1. TlLi2AsI6 (space group R-3): r2SCAN (remark: without LO-TO splitting) maximum zone-center phonon frequency (no LO-TO splitting) 236 cm⁻¹
2. V8Pd (space group I4/mmm), at 1.5 GPa: PET-OMAD-S (machine-learned potential) (remark: without LO-TO splitting) maximum zone-center phonon frequency (no LO-TO splitting) 302 cm⁻¹
3. GaSeH (space group P1): HSE06+D3(BJ) (remark: doubtful: the differences between the cells may be largely numerical noise or rounding; without LO-TO splitting) maximum zone-center phonon frequency (no LO-TO splitting) 4296 cm⁻¹
4. Mg2YbSb2 (space group P-3m1): r2SCAN (remark: without LO-TO splitting) maximum zone-center phonon frequency (no LO-TO splitting) 243 cm⁻¹
5. vacancy-ordered double perovskite HfCs2Cl6: r2SCAN (remark: without LO-TO splitting) maximum zone-center phonon frequency (no LO-TO splitting) 329 cm⁻¹
6. CdBe5S5Se (space group P3m1): PBEsol (remark: without LO-TO splitting) maximum zone-center phonon frequency (no LO-TO splitting) 644 cm⁻¹
7. Ge6SiC (space group P3m1): PET-OMAD-S (machine-learned potential) (remark: without LO-TO splitting) maximum zone-center phonon frequency (no LO-TO splitting) 616 cm⁻¹
8. ZrRb2Cl6 (space group R-3), (11-20) in-plane biaxial strain of +1.2%: HSE06+D3(BJ) (remark: without LO-TO splitting) maximum zone-center phonon frequency (no LO-TO splitting) 338 cm⁻¹
9. Sn2PdTi6 (space group P-62m): MACE-MPA-0 (machine-learned potential) (remark: without LO-TO splitting) maximum zone-center phonon frequency (no LO-TO splitting) 209 cm⁻¹
10. K2PtAs2 (space group Cmcm), on the lattice of K2PtP2: PBEsol (remark: without LO-TO splitting) maximum zone-center phonon frequency (no LO-TO splitting) 280 cm⁻¹
11. In2PSb (space group R3m): r2SCAN (remark: without LO-TO splitting) maximum zone-center phonon frequency (no LO-TO splitting) 311 cm⁻¹
12. NbTiSiGe (space group Pmm2): PET-MAD-S 1.6 (machine-learned potential) (remark: doubtful: it relaxed to a cell whose proportions differ from the given one's by over 8%; without LO-TO splitting) maximum zone-center phonon frequency (no LO-TO splitting) 389 cm⁻¹